Computed values

amorphous In-Zn oxide (In:Zn = 1:2), O atom (bonded to 1 In and 3 Zn at 1.97 to 2.44 Å), defect-free, quenched sample 3
functional: HSE06 on r²SCAN geometries
remark: such values missed their lab check; a learned potential made the glass
¹⁷O NMR quadrupolar coupling parameter C_Q: 2.79 MHz

hydroxylated m-HfO2(001) with 7.6 bridging OH per nm², reaction O-H* + O-Ta(NMe2)4* → (O)2Ta(NMe2)3* + HNMe2 (later ligand exchange; following O-H* + Ta(NMe2)5 → O-Ta(NMe2)4* + HNMe2; the grafted Ta is bonded to two O and one OH of the surface), 1.06 nm² cell
functional: r²SCAN+rVV10
saddle-point distance R(H···N) of the bond formed in the reaction: 1.48 Å
saddle-point distance R(O···H) of the bond broken in the reaction: 1.11 Å
saddle-point distance R(Hf···N) of the bond broken in the reaction: 2.28 Å
saddle-point distance R(Ta···N) of the bond broken in the reaction: 3.74 Å
lower bound on the magnitude of the TS imaginary frequency: 653 cm⁻¹

B1 MgO, Li on the Mg site complexed with Na on the Mg site, charge -1, spin 1/2, about Cs symmetry, nucleus: Mg with 6 O at 2.03 to 2.12 Å, 2.11 Å from the atom with the most spin
functional: r²SCAN on HSE06 geometries
remark: HSE06, which gave the structure, may spread the hole too far
²⁵Mg NQCC: -2.26 MHz
integrated spin magnetization in the atom's Voronoi volume: 0.000 electrons

the aqueous cleavage of the Sc-O bond of Sc(OH)F(H2O)-OSc(OH)2(H2O) (a cluster model of Sc2O3) by HF2⁻, 3 further explicit waters, etchant at 1 mol/L, a path on which the metal first binds the new group
functional: ωB97M-V/SMD//B3LYP-D4
remark: this method missed its lab check; the metal has fewer neighbors than in many solids, so may react far more easily than its film; the metal may hold too few waters; ωB97M-V's barriers on metals are below measured ones; forms with a further bridge, which can be much lower, were left out
gas-phase electronic energy component of the Gibbs free energy of activation at 25 °C: 46.5 kJ/mol
ΔΔG‡_solv (continuum model, 25 °C): 11.3 kJ/mol
ΔZPE‡ at 25 °C: -3.9 kJ/mol
thermal enthalpy term ΔH‡_therm of the Gibbs energy of activation at 25 °C: -0.8 kJ/mol
−TΔ‡S (25 °C): -0.3 kJ/mol

a 3-atom Zn cluster on α-cristobalite SiO2(101) with 2.4 OSiMe3 and 2.4 OH per nm², lowest form found, unreacted with the surface
functional: r²SCAN+rVV10
remark: this method missed its lab check; an atom lies within the surface
energy per atom relative to the bulk metal: 1.36 eV
cluster binding energy per atom with respect to atoms in vacuum (> 0 if bound): 0.33 eV

amorphous phase of In-Ga-Zn-O with 1:1:2 cation stoichiometry, O atom (bonded to 1 In and 3 Zn; 3.78 Å from the defect) at an O vacancy holding one H (charge -1; as H on metal; the missing O was bonded to 1 In and 3 Zn; nearest metals Zn at 1.7 Å, In at 1.8 Å, Zn at 2.2 Å, Zn at 2.5 Å and Zn at 3.5 Å)
functional: LAK on r²SCAN geometries
remark: such values missed their lab check; a learned potential made the glass; it may ionize in a larger cell; metals trap two of the electrons, and in HSE06 such forms are almost never as stable as charge +1
¹⁷O NMR quadrupolar coupling parameter C_Q: 2.89 MHz

β-Ga2O3, C on the O site complexed with Zn on the Ga site, charge 0, spin 1/2, on the Ga site with 4 O at a mean 1.84 Å and the O site with 3 Ga at a mean 1.87 Å, about C1 symmetry, nucleus: Ga with 4 O at 1.81 to 2.00 Å, 2.85 Å from the atom with the most spin
functional: hybrid DFT (HSE06)
C_Q(⁶⁹Ga): 45.6 MHz
asymmetry parameter of the electric-field-gradient (EFG) tensor: 0.52
integrated spin magnetization in the atom's Voronoi volume: 0.003 electrons
PAW-sphere s spin population of the atom: 0.001 electrons
p-projected spin magnetization within the atom's PAW sphere: 0.001 electrons
N_d↑ − N_d↓ in the atom's PAW sphere: 0.001 electrons

4H-SiC(000-1), with one H on each top C atom, after adsorbing 1.0 HCl per nm², 0.98 nm² cell
functional: r²SCAN+rVV10
remark: a rebuilt layer, which a real surface needn't reach; on the hexagonally stacked one of this polytype's two terraces
⟨q_Bader⟩ before modification, surface C sites taking up 1 added H: -2.89 e
average Bader charge on surface C atoms with 1 added H, after surface modification: -2.15 e
mean C–Si back-bond length before modification, for back bonds that stay intact, surface C bonded to 1 of the added H: 1.884 Å
mean interatomic distance along intact C–Si back bonds in the modified surface, for surface C binding 1 added H: 1.867 Å

amorphous In-Ga-Zn oxide (In:Ga:Zn = 3:1:1), O atom (neighbours Ga at 1.87 Å (which has 4 O), In at 2.18 Å (5 O), In at 2.26 Å (3 O), In at 2.34 Å (6 O); 2.45 Å from the defect) at an O vacancy (charge 0; the missing O was bonded to 2 In and 1 Ga; nearest metals In at 1.4 Å, Ga at 1.8 Å, In at 2.9 Å, In at 3.3 Å and Zn at 3.5 Å)
functional: DFT (r2SCAN)
remark: not checked against measurements; a learned potential made the glass; includes a lasting rearrangement of the glass; with the core hole its sign may differ
initial-state ΔBE(O 1s) vs. the O mean in the defect-free film: 0.75 eV
initial-state chemical shift of the O 1s XPS binding energy from the same atom's defect-free value: 0.90 eV

amorphous phase of In-Ga-Zn-O with 4:1:1 cation stoichiometry, In atom (bonded to 6 O at 2.06 to 2.43 Å), defect-free, quenched sample 5
functional: DFT (r2SCAN)
remark: such values missed their lab check, which had only other elements; a learned potential made the glass
C_Q (e²qQ/h) of ¹¹⁵In: 319 MHz
EFG tensor asymmetry: 0.48

TiSi2 (Fddd), Ir dissolved, rich limits set by the pure elements or spontaneous vacancies, ignoring other compounds
functional: DFT (r2SCAN)
remark: not checked against measurements
Q_int (equilibrium, Ti-rich, from the most stable site): 2.62 eV
Q_int (equilibrium, Si-rich, from the most stable site): 3.58 eV

Ga vacancy (V_Ga) near the heterojunction of pseudomorphic Al0.25Ga0.75N with GaN(0001), 1.0 Å into the Al0.25Ga0.75N from interface 2, the N face, (000-1), of GaN against Al0.25Ga0.75N, at a site bonded to 4 N
functional: DFT (r2SCAN)
remark: one site in one model; one charge is only metastable; the defect moves or rebonds away from this site; a broken-symmetry spin state; the same calculation in HSE06 missed its lab check
+2/+1 trap level above the GaN valence band edge: -0.36 eV

Mo(Ar) Σ3 (111)/[1-10] symmetric tilt grain boundary, bcc Mo host with Ar at the boundary, one solute atom per 0.69 nm²
functional: DFT (r2SCAN)
remark: this method missed its lab check
E_seg at the most favorable segregation site, relative to a substitutional site in bulk Mo (negative if bound): -1.91 eV

Ta2N (P-3m1), freestanding 2.45 nm (0001) film, 15 atomic layers, both faces Ta-terminated and cut 1.26 Å above the next N layer, 300 K, current along [1-100]
functional: PBEsol on rescaled r²SCAN geometries
remark: not checked against measurements
ballistic Landauer conductance per width: 17.3 G₀/nm
area-normalized ballistic conductance: 0.550 ×10¹⁵ S/m²
per-area ballistic conductance ratio (G/A)/(G/A)_bulk: 0.789
ratio of electrical conductivity to that of the bulk for a common constant relaxation time: 0.653

one adsorbed bismuth atom at a step with a triangular microfacet (B type) on the (111) surface of palladium
functional: transition-state theory on r²SCAN+rVV10 with PBEsol's prefactor
remark: this method missed its lab check on barriers; the slab's magnetism may be an artefact; only a scale, as the barrier is under 3 kT
Γ_hop per path on the terrace at 250 °C: 1.1e+11 s⁻¹
Γ_hop per path on the terrace at 400 °C: 1.9e+11 s⁻¹

gas-phase formation of WCl4I2 and HCl from WCl5I and HI by protonolysis
functional: ωB97X-D3(BJ)
entropy of activation at 298 K with respect to the free reactants (singlet channel, 1 bar standard state): -148.7 J/(mol K)
ZPE(TS) − ΣZPE(isolated reactants) for the singlet path: 0.5 kJ/mol

layered hexagonal (held flat) GaN with Ca on 16.7% of the cation sites and Zr on 16.7% of the cation sites, clamped to the wurtzite phase's (0001) plane at 0% biaxial strain, one quasi-random Ga32Ca8Zr8N48 cell
functional: DFT (r2SCAN)
remark: not checked against measurements
lattice parameter a: 3.363 Å
c-axis lattice parameter: 5.090 Å

H-terminated Si(111) with 7.8 H per nm² replaced by Cl, one impact of a neutral 25 eV Ar atom, incident along the normal, on a line that passes 1.72 Å from Cl 2.1 Å above the top and 1.72 Å from Si at the top, slab at 0 K, depths below the host's highest atom, negative above it
functional: r²SCAN molecular dynamics
remark: one trajectory, not a mean
slab KE at t = 1.2 fs: 0.00 eV
slab KE at t = 7.1 fs: 0.00 eV
slab KE at t = 13 fs: 0.00 eV
slab KE at t = 19.1 fs: 0.12 eV
slab KE at t = 24.3 fs: 0.82 eV
slab KE at t = 25.7 fs: 1.19 eV

ZrHfO4 (Pc), C on the O site complexed with Ga on the Hf site, polar orthorhombic phase, Hf and Zr in alternate (001) planes, charge 0, spin 1/2, on the O site with 2 Hf and 1 Zr at a mean 2.11 Å, about C1 symmetry, nucleus: Ga with 3 O at 1.83 to 1.97 Å and 1 C at 1.90 Å, part of the defect, 1.9 Å from the atom with the most spin
functional: hybrid DFT (HSE06)
remark: this charge is never the stable one
C_Q(⁶⁹Ga): -75.2 MHz
asymmetry parameter of the electric-field-gradient (EFG) tensor: 0.42
integrated spin magnetization in the atom's Voronoi volume: 0.010 electrons
PAW-sphere s spin population of the atom: -0.011 electrons
p-projected spin magnetization within the atom's PAW sphere: 0.002 electrons
N_d↑ − N_d↓ in the atom's PAW sphere: 0.011 electrons

AlGa3P4 (P-43m), K on the Ga site, an ordered alloy
functional: hybrid DFT (HSE06)
E_ZPL (hole capture, initial charge -2): 1.17 eV
relaxation energy for hole capture in charge state -2: 0.17 eV
average phonon energy for hole capture in charge state -2: 33 meV
Huang–Rhys factor S (lower bound, hole capture, q = -2): 5.3
classical NMP hole-capture barrier (initial charge state -2): 1.46 eV
emission peak energy for radiative hole capture in charge state -2: 1.00 eV

β-Si3N4(0001) with 6.0 OH and 6.0 NH per nm², etch step (*N)2Si(OH)2 + H2O(g) → (*N)Si(OH)3 + *NH (H2O breaking the Si-N back bond; once the site has reacted with 1 H2O; the site also has a dative bond to *NH2), 1.50 nm² cell
functional: r²SCAN+rVV10
remark: includes the relief of any strain from the step before; one edge is a state of the slab's back; other bonds change too; the surface is metastable, as it has a lower form
calculated energy gap E_g of the thin slab with its surface states after reaction, before product desorption: 4.64 eV

GaInZnO4 (R3m), Co on the In site, ordered model, neutral, 1e20 defects/cm³
functional: HSE06 (partly with r²SCAN force constants) + T-matrix and Boltzmann transport
remark: the same calculation in r2SCAN missed its lab check; the real, disordered material conducts heat much less well
mean phonon-defect scattering rate τ⁻¹ at 0.5 THz from the force-constant perturbation V_K alone: 0.0052 ns⁻¹
mean phonon-defect scattering rate τ⁻¹ at 1 THz from the force-constant perturbation V_K alone: 0.081 ns⁻¹
mean phonon-defect scattering rate τ⁻¹ at 1.5 THz from the force-constant perturbation V_K alone: 0.42 ns⁻¹

ZrSiO4 (I41/amd), interstitial Mo atom
functional: r²SCAN with HSE06 band edges
remark: a lower state may be missing; an unsure finite-size correction; such peaks were too low in GaN
vertical emission energy for radiative electron capture by the +3 state: 2.64 eV

cubic BN (F-43m) with Si on 3.12% of the B sites (2.7×10²¹ cm⁻³), periodic array of neutral dopants, at the undoped r2SCAN lattice, no spin-orbit coupling
functional: TASK on r²SCAN geometries
remark: not checked against measurements
ε_F − ε_c: 0.779 eV